Calculated properties

compound; system; method; remark; result
bare amorphous Al2O3 surface; "reaction HfCl4 → HfCl3* + Cl* at a full inhibitor layer of aniline (bound by aniline → C6H6N* + H*; 2.7 per nm²), cell footprint 1.11 nm²"; rev-vdW-DF2//r²SCAN+rVV10; "not checked against measurements; one patch of a glass that a learned potential made"; "transition-state energy (relative to the separated reactants) 0.88 eV; activation barrier (from the adsorbed state) 1.92 eV; shift of the transition-state energy by the inhibitor (inhibited less uninhibited surface, each at its best site) 3.15 eV"
amorphous HfO2 with 6.7 OH per nm²; "reaction O-H* + HfCl4 → O-HfCl3* + HCl at a full inhibitor layer of 1,3-dimethylimidazol-2-ylidene (bound by IMe + H* → C5H9N2*; 0.8 per nm²), 1.19 nm² cell"; r²SCAN+rVV10; "not checked against measurements; from a constrained structure, not a true saddle; one patch of a glass that a learned potential made; the products lie above the transition state"; "transition-state energy (relative to the separated reactants) -1.86 eV; shift of the transition-state energy by the inhibitor (inhibited less uninhibited surface, each at its best site) -0.22 eV"